orthorhombic TiGeO₄ (Cmmm, orthorhombic), +2% biaxial strain in the (100) plane, other dimensions held; GGA-PBE (remark: doubtful); mean electronic dielectric constant ε∞ 6.251
rock salt sodium bromide (Fm-3m, cubic); PBE+D3(BJ); mean electronic dielectric constant ε∞ 2.908; n_avg (long-wavelength limit, mean over directions) 1.705; birefringence n∥ − n⊥ relative to the optic axis 0.000; vs experiment: electronic permittivity 2.62 (square of refractive index, labelled sodium D line), refractive index 1.6412 (B1, at 589 nm)
hexagonal titanium dioxide (TiO₂) (P6₂22, hexagonal); GGA-PBEsol; mean electronic dielectric constant ε∞ 3.663; minimum optical phonon frequency ω_min at the Γ point (imaginary modes negative) 21.33 cm⁻¹; vs experiment: TiO2 (rutile, P42/mnm): electronic permittivity 7
tetragonal LaSc₂S₄I (P4/mmm, tetragonal); GGA-PBEsol (remark: doubtful); mean electronic dielectric constant ε∞ 6.349; n_avg (long-wavelength limit, mean over directions) 2.520
zinc blende gallium nitride (F-43m, cubic); GGA-PBE; mean electronic dielectric constant ε∞ 6.156; vs experiment: electronic permittivity 5.35 (zinc blende, single crystal, 300 K)
CaC2-II (C2/c); GGA-PBEsol; mean electronic dielectric constant ε∞ 4.108; n_avg (long-wavelength limit, mean over directions) 2.027; vs experiment: CaC2 (I4/mmm): refractive index 1.75
trigonal InAl₃N₄ (P3m1, trigonal); PBE+D3(BJ); mean electronic dielectric constant ε∞ 5.260; n_avg (long-wavelength limit, mean over directions) 2.293
tetragonal sodium lanthanum titanate (NaLaTi₂O₆) (I-42m, tetragonal), -1.2% biaxial strain in the (001) plane; GGA-PBEsol; mean electronic dielectric constant ε∞ 6.602; n_avg (long-wavelength limit, mean over directions) 2.570; birefringence n∥ − n⊥ relative to the optic axis -0.002
tetragonal hafnium oxide; GGA-PBE; mean electronic dielectric constant ε∞ 5.024; n_avg (long-wavelength limit, mean over directions) 2.241; vs experiment: HfO2 (phase not stated): electronic permittivity 4 (refractive index squared), refractive index 1.95 (infrared)
cubic potassium bromide (KBr) (Pm-3m, cubic), at 4 GPa; DFT-LDA; mean electronic dielectric constant ε∞ 3.339; n_avg (long-wavelength limit, mean over directions) 1.827; birefringence n∥ − n⊥ relative to the optic axis 0.000; vs experiment: KBr (Fm-3m) at ambient pressure: refractive index 1.53 (infrared window); KBr (NaCl structure, Fm-3m) at ambient pressure: electronic permittivity 2.33 (square of refractive index)
HfTiO4 (F-43m); GGA-PBEsol; mean electronic dielectric constant ε∞ 2.688; n_avg (long-wavelength limit, mean over directions) 1.640; birefringence n∥ − n⊥ relative to the optic axis 0.000; vs experiment: HfTiO4 (orthorhombic, Pbcn): refractive index 2.2 (film, at 550 nm, annealed, XPS Hf:Ti 0.38:0.62)
trigonal YGaN₂ (P3m1, trigonal), +2.4% biaxial strain in the (0001) plane; r²SCAN (remark: doubtful); mean electronic dielectric constant ε∞ 6.829
Mg2SbCl (R3m); GGA-PBEsol (remark: doubtful); mean electronic dielectric constant ε∞ 11.30; n_avg (long-wavelength limit, mean over directions) 3.361
3C-aluminum nitride, +1.6% biaxial strain in the (110) plane, other dimensions held; PBE+D3(BJ); mean electronic dielectric constant ε∞ 4.651; n_avg (long-wavelength limit, mean over directions) 2.157; vs experiment: unstrained AlN (P63mc): refractive index 2.2; unstrained AlN (zinc blende, F-43m): electronic permittivity 4.2
cubic lead metasilicate (PbSiO₃) (Pm-3m, cubic), +1.6% biaxial strain in the (111) plane, other dimensions held; PBE+D3(BJ); mean electronic dielectric constant ε∞ 5.931; n_avg (long-wavelength limit, mean over directions) 2.435; birefringence n∥ − n⊥ relative to the optic axis 0.002; vs experiment: unstrained PbSiO3 (alamosite, P2/c): size of the birefringence 0.021 (single crystal, at 589 nm); unstrained PbSiO3 (monoclinic): refractive index 1.961 (at 589 nm, anisotropic crystal)
InAlB2N4 (R3m); GGA-PBEsol (remark: doubtful); mean electronic dielectric constant ε∞ 6.541; n_avg (long-wavelength limit, mean over directions) 2.558
monoclinic hafnium trisulfide (HfS₃) (P2₁/m, monoclinic); PBE+D3(BJ) (remark: doubtful); mean electronic dielectric constant ε∞ 7.764; n_avg (long-wavelength limit, mean over directions) 2.786
rhombohedral MgZnO₂ (R-3m, rhombohedral), +2% uniaxial strain along [0001]; DFT-LDA; mean electronic dielectric constant ε∞ 4.193; n_avg (long-wavelength limit, mean over directions) 2.048; birefringence n∥ − n⊥ relative to the optic axis -0.023
trigonal ScAlN₂ (P3m1, trigonal), +3.6% uniaxial strain along [11-20]; DFT-LDA; mean electronic dielectric constant ε∞ 5.985
4H-cadmium bromide; PBE+D4; mean electronic dielectric constant ε∞ 4.167; n_avg (long-wavelength limit, mean over directions) 2.041; birefringence n∥ − n⊥ relative to the optic axis -0.169; vs experiment: CdBr2 (R-3m): refractive index 1.866 (at 589 nm, least principal value)
MgZn3O4 (Amm2), -2% uniaxial strain along [010]; GGA-PBE (remark: doubtful); mean electronic dielectric constant ε∞ 4.189; n_avg (long-wavelength limit, mean over directions) 2.047
trigonal HfSiC₂ (P3m1, trigonal); DFT-LDA (remark: doubtful); mean electronic dielectric constant ε∞ 11.71; n_avg (long-wavelength limit, mean over directions) 3.422
GaAl2P2Sb (Imm2); GGA-PBEsol (remark: doubtful); mean electronic dielectric constant ε∞ 11.12
Cs2PtC2 (P-3m1); GGA-PBEsol (remark: doubtful); mean electronic dielectric constant ε∞ 7.799; n_avg (long-wavelength limit, mean over directions) 2.793
cubic Cd₃ZnS₄ (P-43m, cubic), +1.5% shear strain between [001] and [110]; GGA-PBEsol (remark: doubtful); mean electronic dielectric constant ε∞ 6.365
C (Fd-3m); r2SCAN+D3(BJ); mean electronic dielectric constant ε∞ 5.769; n_avg (long-wavelength limit, mean over directions) 2.402; birefringence n∥ − n⊥ relative to the optic axis 0.000; vs experiment: electronic permittivity 5.5 (diamond, 300 K), refractive index 2.42 (diamond, visible light); C (graphite, P63/mmc): size of the birefringence 0.5 (single crystal)
cubic Ba₂TiPbO₆ (Fm-3m, cubic); r²SCAN; mean electronic dielectric constant ε∞ 5.484; n_avg (long-wavelength limit, mean over directions) 2.342; birefringence n∥ − n⊥ relative to the optic axis 0.000
rutile MgF2 (P42/mnm), +1% biaxial strain in the (001) plane; GGA-PBEsol; mean electronic dielectric constant ε∞ 2.026; n_avg (long-wavelength limit, mean over directions) 1.423; birefringence n∥ − n⊥ relative to the optic axis 0.012; vs experiment: unstrained MgF2 (P42/mnm): refractive index 1.39 (at 500 nm, wavelength approximate), size of the birefringence 0.012 (single crystal, at 589.3 nm); unstrained MgF2 (rutile, P42/mnm): electronic permittivity 1.9
trigonal mercury selenide (HgSe) (P3₂21, trigonal); r²SCAN; mean electronic dielectric constant ε∞ 7.697; vs experiment: HgSe (F-43m): electronic permittivity 12
SrCl2 (Pnnm); GGA-PBEsol; mean electronic dielectric constant ε∞ 2.656; n_avg (long-wavelength limit, mean over directions) 1.630; vs experiment: SrCl2 (Fm-3m): electronic permittivity 2.86 (single crystal, 300 K, from classical oscillator fit to measured reflectivity, far-infrared reflectivity), refractive index 1.65 (at 589 nm)
triclinic SbI₃Cl₈ (P-1, triclinic), +1% uniaxial strain along [100], other dimensions held; PBE+D3(BJ) (remark: doubtful); mean electronic dielectric constant ε∞ 4.480; n_avg (long-wavelength limit, mean over directions) 2.117
GaAl4Sb5 (Imm2), +1.5% biaxial strain in the (100) plane; GGA-PBEsol (remark: doubtful); mean electronic dielectric constant ε∞ 13.52; n_avg (long-wavelength limit, mean over directions) 3.677